Simulation summary

r2SCAN gives Cu₂InAlO₄(101̄0) (P3̄m1, No. 164) (slab thickness = 8.0 Å) an E_vac − E_CBM of 4.17 eV.
HSE06@PBE predicts that a 2D slab of SnPtSSe₃ (Pm, No. 6) (thickness 1 layer) (remark: doubtful: the k-points may have missed a band edge, or a crossing of bands) has an E_vac − E_CBM of 4.40 eV.
HSE06+D4 predicts that Al₂PAs(0 1 0) (Cm, No. 8) (slab thickness = 7.9 Å) has an E_vac − E_CBM of 4.09 eV.
HSE06 gives a 2D slab of 6R-plumbous iodide (thickness 1 layer) an E_vac − E_CBM of 3.57 eV.
In the lab, SnS (Pnma) shows an electron affinity of 3.65 eV (single crystal, 300 K, XPS and IPES). PBE0@PBE predicts that a (0 1 0) slab of SnS (stannous sulfide) (Pnma, No. 62) (slab thickness = 6.0 Å) has an E_vac − E_CBM of 3.80 eV.
PBEsol predicts that B₂NP(112̄0) (R3m, No. 160) (slab thickness = 5.8 Å) has an E_vac − E_CBM of 4.28 eV.
r2SCAN predicts that the (100) surface of Cd3Se2S (Imm2) (4.3 Å film) has an E_vac − E_CBM of 3.78 eV.
PBE predicts that the (010) surface of Sc3In2N5 (Immm) (9.1 Å film) has an E_vac − E_CBM of 3.11 eV.